Relaxed structures from a DFT study of N on As's site at the Ga core of the 90° Shockley partial in GaAs (F-43m)

They can include metastable forms and reference structures, such as a clean host or a free molecule. Learned potentials proposed many of the starting structures, and made any amorphous part.

The defect in the dipole's cell (As287Ga288N, charge -2), relaxed in r2SCAN:
576
Lattice="19.6274 -19.6999 0.0151 21.968 19.6999 -0.0305 0 0 16.0337" pbc="T T T"
Ga 18.002 -12.715 0.009
As 10.974 -10.26 0.017
As 17.97 -10.254 0.01
Ga 20.291 -9.44 0.009
As 20.323 -6.983 0.014
As 27.203 -6.986 0.007
Ga 22.641 -6.159 0.012
Ga 29.505 -6.187 0.021
Ga 8.59 -6.09 0.007
Ga 15.7 -6.145 0.004
As 15.824 -3.688 0.002
As 22.751 -3.704 0.018
As 29.55 -3.743 0.02
Ga 3.816 -2.856 0.007
Ga 18.186 -2.876 0.009
Ga 25.066 -2.86 0.003
As 18.515 -0.43 0.008
As 25.372 -0.417 0.005
Ga 1.129 0.417 0.015
Ga 7.894 0.421 0.026
Ga 20.84 0.411 -0.002
As 28.129 2.819 0.002
As 35.445 2.819 -0.002
As 21.129 2.863 0.007
Ga 16.61 3.744 -0.002
Ga 23.467 3.697 0.005
Ga 37.751 3.705 -0.017
As 30.589 6.077 0.017
As 16.702 6.179 0.005
As 23.579 6.158 0.004
Ga 32.924 6.94 -0.011
Ga 18.998 6.986 0
Ga 25.911 6.977 0.007
As 12.13 9.425 -0.014
As 19.021 9.434 -0.002
As 25.946 9.442 -0.002
Ga 14.429 10.214 0.019
Ga 21.319 10.263 -0.008
Ga 28.273 10.265 0.003
As 14.405 12.648 0.048
As 21.283 12.718 -0.016
As 28.247 12.735 -0.011
Ga 16.689 13.469 -0.015
Ga 23.585 13.546 -0.017
Ga 18.853 16.796 -0.022
As 3.467 -0.407 0.068
Ga 30.543 3.57 0.05
Ga 31.86 -3.027 0.171
Ga 13.869 0.616 0.269
As 32.374 -0.635 0.631
Ga 11.618 0.613 1.281
As 34.681 -0.609 1.713
As 12.23 -3.558 1.844
Ga 12.172 -6.043 1.939
As 28.703 -0.454 1.948
As 10.953 2.932 1.905
Ga 6.502 3.75 1.914
Ga 8.709 7.023 1.949
As 17.012 -16.815 1.997
Ga 19.323 -15.988 1.997
As 19.184 -13.537 2.007
As 26.058 -13.513 1.984
Ga 14.467 -12.753 2.013
Ga 21.491 -12.722 2.005
As 14.464 -10.267 2.009
As 21.449 -10.268 2.007
As 28.307 -10.249 1.994
Ga 23.758 -9.46 1.998
Ga 30.617 -9.497 2.005
Ga 9.81 -9.383 2.021
Ga 16.8 -9.44 2.018
As 30.607 -7.075 2.01
As 16.836 -6.97 2.025
As 23.777 -7.002 2.007
As 9.821 -6.884 2.008
Ga 19.175 -6.16 2.021
Ga 26.077 -6.167 2.008
As 5.029 -3.661 2.022
As 19.294 -3.7 2.031
As 26.161 -3.714 2.007
Ga 35.1 -3.02 1.984
Ga 21.633 -2.87 2.021
Ga 28.469 -2.913 2.018
Ga 14.674 -2.808 1.983
As 21.911 -0.417 2.027
Ga 17.483 0.405 2.04
Ga 24.249 0.427 1.992
Ga 39.312 0.431 1.974
As 4.251 2.871 1.992
As 17.692 2.863 2.006
As 24.609 2.873 2.014
Ga 34.146 3.561 1.994
Ga 20.001 3.691 2.011
Ga 26.992 3.671 2.01
Ga 13.196 3.821 1.974
As 20.121 6.148 2.006
As 27.076 6.144 2.012
As 34.094 6.069 1.989
As 13.263 6.24 2.004
Ga 29.431 6.936 2.025
Ga 15.57 6.982 2.01
Ga 22.432 6.983 2.007
As 15.582 9.416 2.017
As 22.47 9.443 2
As 29.459 9.432 2.006
Ga 17.872 10.238 2.005
Ga 24.785 10.274 2.001
As 17.837 12.684 1.997
As 24.762 12.736 1.992
Ga 20.121 13.522 1.991
Ga 27.079 13.578 1.996
As 20.018 15.974 1.977
Ga 22.295 16.818 1.976
As 21.992 19.276 1.984
Ga 32.896 -6.299 2.097
Ga 7.348 -2.777 2.055
As 15.191 -0.396 2.063
Ga 4.659 0.425 2.06
As 31.691 2.75 2.104
As 32.855 -3.875 2.197
As 7.04 -0.322 2.182
Ga 30.979 0.366 2.37
As 11.737 -0.357 3.62
Ga 35.706 0.405 3.833
Ga 11.184 -2.746 3.91
As 38.098 -0.426 3.9
Ga 27.637 0.388 3.944
Ga 9.845 3.807 3.936
As 9.845 6.237 3.947
As 20.459 -16.824 4.018
Ga 22.748 -15.993 4.024
As 15.684 -13.547 4.011
As 22.628 -13.547 4.017
Ga 18.01 -12.728 4.014
Ga 24.92 -12.733 4.012
As 10.974 -10.255 4.022
As 17.978 -10.267 4.015
As 24.875 -10.288 4.014
Ga 20.3 -9.451 4.016
Ga 27.165 -9.473 4.006
Ga 13.3 -9.387 4.003
As 20.331 -6.993 4.018
As 27.158 -7.043 4.013
As 13.317 -6.896 3.981
Ga 29.468 -6.327 4.014
Ga 22.651 -6.177 4.016
Ga 15.675 -6.11 4.025
Ga 8.67 -5.993 4.024
As 29.45 -3.916 4.005
As 36.241 -3.764 4.005
As 22.759 -3.716 4.018
As 15.766 -3.642 4.037
As 8.694 -3.484 4.029
Ga 3.791 -2.873 4.017
Ga 18.149 -2.854 4.031
Ga 25.072 -2.876 4.011
As 3.458 -0.418 4.016
As 25.324 -0.422 4.008
Ga 1.143 0.421 3.999
As 28.135 2.824 4.036
As 14.265 2.871 3.967
As 21.125 2.868 4.023
As 35.433 2.853 3.976
As 7.563 3.006 3.996
Ga 16.565 3.675 4.01
Ga 23.464 3.704 4.015
Ga 37.777 3.693 3.97
As 16.676 6.128 4.011
As 23.585 6.167 4.012
Ga 32.933 6.945 4
Ga 12.135 7.022 4.008
Ga 18.976 6.955 4.011
Ga 25.919 6.992 4.009
As 12.129 9.446 4.012
As 19.011 9.408 4.005
As 25.965 9.463 4.003
Ga 14.442 10.191 4.029
Ga 21.309 10.247 4.005
Ga 28.297 10.305 4.002
As 21.276 12.703 3.996
As 28.304 12.792 3.995
Ga 16.691 13.486 4.004
Ga 23.575 13.534 3.994
As 23.464 15.989 3.985
Ga 18.857 16.82 3.967
As 18.484 -0.408 4.099
Ga 14.034 0.396 4.051
Ga 20.827 0.416 4.057
Ga 30.566 3.597 4.104
As 30.59 6.093 4.057
As 14.429 12.615 4.057
Ga 31.668 -3.051 4.198
Ga 8.069 0.621 4.277
As 31.139 -0.646 4.695
Ga 10.299 0.601 5.325
As 28.869 -0.617 5.8
As 34.806 -0.479 5.875
Ga 39.251 0.415 5.929
As 10.923 2.924 5.918
As 16.986 -16.825 6.019
Ga 19.308 -16.002 6.037
As 19.174 -13.546 6.028
As 26.055 -13.512 6.038
Ga 14.509 -12.707 6.015
Ga 21.483 -12.732 6.03
As 21.441 -10.276 6.027
As 28.31 -10.258 6.01
As 14.484 -10.235 6.004
Ga 23.75 -9.471 6.032
Ga 30.612 -9.477 6.035
Ga 9.812 -9.384 6.028
Ga 16.818 -9.427 6.016
As 30.603 -7.052 6.041
As 16.853 -6.966 6.013
As 23.766 -7.015 6.029
As 9.82 -6.888 6.032
Ga 19.19 -6.157 6.021
Ga 26.065 -6.197 6.022
Ga 12.17 -6.05 6.007
As 26.128 -3.752 6.025
As 5.004 -3.691 6.016
As 19.313 -3.701 6.02
As 12.221 -3.563 6.005
Ga 28.433 -3.021 5.999
Ga 21.654 -2.873 6.024
Ga 35.08 -2.942 5.99
Ga 7.309 -2.798 6.019
As 21.967 -0.423 6.039
Ga 24.29 0.431 6.032
As 4.247 2.877 6.026
As 17.661 2.862 6.035
As 24.607 2.88 6.023
Ga 13.21 3.718 5.982
Ga 19.987 3.681 6.026
Ga 26.972 3.693 6.014
Ga 34.236 3.68 6.018
As 20.112 6.142 6.02
As 13.248 6.166 5.999
As 27.072 6.16 6.018
As 34.155 6.15 6
Ga 15.551 6.947 6.016
Ga 8.715 7.005 5.974
Ga 22.427 6.973 6.016
Ga 29.417 6.976 6.033
As 15.579 9.384 6.025
As 22.466 9.433 6.011
As 29.452 9.457 6.014
Ga 17.868 10.221 6.008
Ga 24.781 10.259 6.008
As 17.842 12.667 5.999
As 24.752 12.719 5.999
Ga 20.119 13.53 5.995
Ga 27.067 13.553 5.995
As 20.013 15.988 5.979
Ga 22.293 16.83 5.987
As 21.983 19.29 5.965
Ga 32.904 -6.298 6.066
As 32.872 -3.871 6.12
Ga 14.63 -2.779 6.066
As 6.754 -0.389 6.087
Ga 4.477 0.416 6.056
Ga 17.294 0.416 6.096
As 31.908 2.817 6.11
Ga 6.508 3.752 6.078
As 14.897 -0.327 6.213
Ga 32.562 0.42 6.346
As 10.184 -0.391 7.63
Ga 10.812 -2.771 7.913
Ga 35.906 0.363 7.879
Ga 9.857 3.765 7.942
As 15.681 -13.538 8.024
As 22.639 -13.545 8.042
Ga 18.002 -12.716 8.03
As 17.971 -10.253 8.027
As 24.896 -10.281 8.044
As 10.98 -10.249 8.033
Ga 13.313 -9.414 8.014
Ga 20.293 -9.438 8.029
Ga 27.182 -9.431 8.013
As 20.329 -6.979 8.03
As 27.202 -6.987 8.027
As 13.352 -6.939 7.992
Ga 22.65 -6.156 8.03
Ga 29.509 -6.196 8.045
Ga 8.588 -6.094 8.041
Ga 15.703 -6.139 8.022
As 36.23 -3.79 7.984
As 15.827 -3.682 8.02
As 22.771 -3.696 8.033
As 29.56 -3.746 8.038
Ga 3.815 -2.855 8.034
Ga 18.19 -2.871 8.031
Ga 25.096 -2.863 8.035
As 18.519 -0.426 8.038
As 25.498 -0.419 7.969
As 38.222 -0.439 7.962
Ga 1.114 0.416 8.039
Ga 20.853 0.41 8.034
Ga 27.898 0.412 7.968
As 35.441 2.814 8.003
As 21.131 2.863 8.028
As 28.183 2.859 7.992
As 14.3 3.01 8.044
Ga 16.596 3.748 8.04
Ga 23.468 3.698 8.03
Ga 37.75 3.698 7.999
As 30.598 6.115 8.025
As 9.832 6.204 7.977
As 16.696 6.181 8.031
As 23.579 6.157 8.024
Ga 12.124 6.986 8.001
Ga 18.993 6.988 8.023
Ga 25.913 6.972 8.027
Ga 32.939 6.956 8.009
As 12.126 9.417 8.015
As 19.017 9.435 8.02
As 25.946 9.438 8.017
Ga 14.434 10.182 8.025
Ga 21.316 10.265 8.013
Ga 28.272 10.265 8.024
As 14.419 12.608 8.044
As 21.281 12.72 8.004
As 28.246 12.733 8.009
Ga 16.688 13.469 7.994
Ga 23.583 13.548 8.003
As 23.48 16.002 7.993
Ga 18.85 16.799 7.984
As 20.491 -16.82 8.053
Ga 22.804 -15.994 8.077
Ga 24.937 -12.742 8.063
As 8.494 -3.63 8.053
As 3.452 -0.407 8.094
Ga 7.901 0.416 8.071
As 7.622 2.886 8.12
Ga 30.591 3.628 8.069
Ga 31.879 -3.03 8.175
Ga 13.848 0.625 8.302
As 32.406 -0.633 8.561
Ga 11.598 0.623 9.324
As 34.697 -0.614 9.76
As 12.235 -3.559 9.874
As 16.981 -16.824 10.024
Ga 19.286 -15.99 10.031
As 19.174 -13.536 10.032
Ga 14.465 -12.753 10.03
Ga 21.481 -12.716 10.039
As 14.466 -10.266 10.025
As 21.446 -10.261 10.031
As 28.301 -10.245 10.014
Ga 30.605 -9.488 10.032
Ga 9.816 -9.389 10.043
Ga 16.801 -9.436 10.034
Ga 23.751 -9.432 10.03
As 30.598 -7.062 10.046
As 16.843 -6.967 10.039
As 23.782 -6.98 10.032
As 9.828 -6.892 10.031
Ga 19.182 -6.154 10.037
Ga 26.086 -6.151 10.032
Ga 12.177 -6.044 9.963
As 19.312 -3.694 10.045
As 26.19 -3.699 10.038
As 5.043 -3.636 10.047
Ga 35.092 -3.031 10
Ga 21.656 -2.862 10.04
Ga 14.676 -2.808 10.003
As 21.99 -0.415 10.031
As 28.786 -0.449 10.045
Ga 24.369 0.413 10.014
Ga 39.274 0.419 9.988
As 10.864 2.918 9.973
As 17.695 2.864 10.031
As 24.638 2.868 10.023
Ga 34.135 3.552 10.009
Ga 20.005 3.693 10.032
Ga 27.019 3.654 10.04
Ga 13.129 3.81 10.036
As 27.089 6.132 10.023
As 34.099 6.065 10.004
As 13.246 6.227 10.026
As 20.122 6.15 10.025
Ga 29.438 6.94 10.049
Ga 8.691 7.03 9.974
Ga 15.556 6.975 10.035
Ga 22.434 6.986 10.026
As 15.57 9.408 10.041
As 22.473 9.447 10.018
As 29.461 9.434 10.025
Ga 17.86 10.238 10.024
Ga 24.79 10.28 10.018
As 17.825 12.685 10.016
As 24.769 12.745 10.01
Ga 20.11 13.522 10.008
Ga 27.089 13.593 10.015
As 20.003 15.973 9.992
Ga 22.28 16.814 9.992
As 21.961 19.27 9.993
As 26.084 -13.597 10.068
Ga 32.905 -6.345 10.077
Ga 28.508 -2.902 10.056
Ga 7.36 -2.722 10.117
As 15.171 -0.394 10.092
Ga 4.637 0.432 10.088
Ga 17.469 0.406 10.063
As 31.691 2.774 10.096
As 4.352 2.885 10.093
As 32.876 -3.949 10.162
As 7.034 -0.237 10.245
Ga 31.065 0.37 10.314
Ga 6.69 3.63 10.339
As 11.691 -0.345 11.656
Ga 11.183 -2.741 11.936
As 38.103 -0.432 11.94
Ga 35.688 0.363 11.896
As 20.439 -16.828 12.034
Ga 22.727 -16.001 12.043
As 15.671 -13.557 12.03
As 22.637 -13.543 12.034
Ga 17.993 -12.727 12.033
Ga 24.933 -12.706 12.025
As 10.98 -10.266 12.041
As 17.972 -10.265 12.033
As 24.881 -10.26 12.032
Ga 13.301 -9.392 12.021
Ga 20.293 -9.442 12.034
Ga 27.172 -9.435 12.023
As 20.335 -6.985 12.035
As 27.186 -6.998 12.036
As 13.322 -6.901 12
Ga 22.653 -6.153 12.037
Ga 29.486 -6.213 12.046
Ga 15.68 -6.113 12.041
Ga 8.672 -6 12.042
As 36.226 -3.763 12.033
As 22.782 -3.699 12.038
Ga 3.777 -2.872 12.033
Ga 18.158 -2.856 12.042
As 3.432 -0.426 12.029
As 25.43 -0.417 12.046
Ga 1.119 0.415 12.009
As 35.396 2.823 12.001
As 14.258 2.868 11.99
As 21.144 2.865 12.03
N 7.625 3.058 12.034
Ga 9.54 3.723 11.967
Ga 16.56 3.678 12.028
Ga 23.484 3.695 12.029
Ga 37.729 3.677 11.992
As 16.673 6.132 12.033
As 9.785 6.177 11.958
As 23.593 6.161 12.023
Ga 32.936 6.933 12.02
Ga 12.092 6.975 12.023
Ga 18.974 6.957 12.027
Ga 25.927 6.986 12.023
As 12.103 9.413 12.029
As 19.007 9.41 12.022
As 25.969 9.46 12.017
Ga 21.305 10.249 12.021
Ga 28.3 10.304 12.022
As 21.27 12.704 12.012
As 28.307 12.794 12.013
Ga 16.673 13.488 12.023
Ga 23.57 13.533 12.01
As 23.453 15.985 11.999
Ga 18.845 16.819 11.988
As 29.507 -3.788 12.076
As 15.774 -3.646 12.05
As 8.709 -3.488 12.05
Ga 31.775 -2.982 12.135
Ga 25.104 -2.859 12.053
As 32.28 -0.646 12.086
As 18.503 -0.412 12.099
Ga 14.002 0.397 12.079
Ga 20.856 0.412 12.05
As 28.152 2.821 12.065
Ga 30.562 3.589 12.12
As 30.596 6.088 12.073
Ga 14.418 10.182 12.052
As 14.409 12.61 12.076
Ga 27.802 0.353 12.159
Ga 8.03 1.012 12.253
Ga 10.266 0.705 13.319
Ga 6.679 3.65 13.714
As 10.874 3.006 13.9
As 16.96 -16.832 14.031
Ga 19.272 -16.002 14.037
As 26.083 -13.584 13.987
As 19.167 -13.543 14.037
Ga 14.491 -12.723 14.033
Ga 21.477 -12.722 14.031
As 21.441 -10.265 14.039
As 14.478 -10.248 14.022
As 28.311 -10.244 14.022
Ga 30.609 -9.459 14.043
Ga 9.815 -9.394 14.044
Ga 16.81 -9.433 14.034
Ga 23.746 -9.434 14.035
As 16.851 -6.971 14.031
As 23.778 -6.983 14.043
As 9.825 -6.897 14.044
Ga 19.187 -6.159 14.036
Ga 26.082 -6.15 14.042
Ga 12.173 -6.053 14.023
As 5.018 -3.666 14.024
As 19.312 -3.704 14.034
As 12.227 -3.565 14.019
Ga 21.652 -2.872 14.037
Ga 35.088 -2.911 14.03
Ga 7.316 -2.734 13.994
As 34.827 -0.462 13.996
As 21.966 -0.424 14.042
As 6.776 -0.298 14.021
Ga 24.291 0.421 14.03
Ga 39.261 0.408 13.952
As 4.339 2.881 13.964
As 17.678 2.858 14.035
As 24.616 2.874 14.039
Ga 34.193 3.634 14.041
Ga 13.189 3.748 13.975
Ga 20.002 3.68 14.031
Ga 26.984 3.694 14.043
As 20.119 6.142 14.03
As 34.139 6.118 14.024
As 13.249 6.183 14.013
As 27.073 6.161 14.036
Ga 8.703 7.023 13.973
Ga 15.552 6.966 14.035
Ga 22.434 6.974 14.027
As 15.572 9.402 14.05
As 22.471 9.435 14.022
As 29.455 9.448 14.033
Ga 17.865 10.227 14.024
Ga 24.787 10.265 14.021
As 17.835 12.67 14.015
As 24.76 12.728 14.012
Ga 20.113 13.53 14.013
Ga 27.077 13.572 14.011
As 20.005 15.985 13.998
Ga 22.285 16.824 14.003
As 21.988 19.284 13.989
As 30.606 -7.031 14.052
Ga 32.902 -6.258 14.091
As 32.871 -3.836 14.135
As 26.189 -3.707 14.057
Ga 14.637 -2.786 14.077
Ga 28.471 -2.801 14.059
As 29.077 -0.456 14.067
Ga 4.472 0.417 14.053
Ga 17.306 0.412 14.095
As 31.859 2.763 14.127
Ga 29.422 6.963 14.054
As 14.909 -0.335 14.216
Ga 32.4 0.322 14.283
As 10.175 -0.365 15.607
Ga 10.808 -2.753 15.91
Ga 27.734 0.357 15.889
Ga 35.967 0.387 15.922
As 7.626 2.889 15.91
As 20.489 -16.821 16.017
Ga 22.8 -15.997 16
As 15.681 -13.535 16.041
As 22.64 -13.546 16.029
Ga 24.937 -12.739 15.998
As 24.897 -10.279 16.019
Ga 13.307 -9.424 16.03
Ga 27.183 -9.43 16.026
As 13.35 -6.947 16.008
As 36.234 -3.795 16.01
As 8.494 -3.624 16.028
As 38.26 -0.439 16.004
As 14.318 3.002 16.014
Ga 9.861 3.788 15.963
As 9.834 6.222 15.979
Ga 12.13 6.996 16.016
As 23.482 16.001 16.005
